Q: What does AM05 give for tetragonal Sc2HfTiRu2Co2 (space group P4mm) (1 + 1 superlattice)?
A: The magnetic moment is 0.03 μB/atom.